## PbSrTi$_{2}$O$_{6}$ (Fm$\bar{3}$m)
PBE+U results
remark: doubtful
CBM effective mass: 0.74 mₑ